tetragonal AuAlTe₂ (#122) | r²SCAN | bulk modulus 56 GPa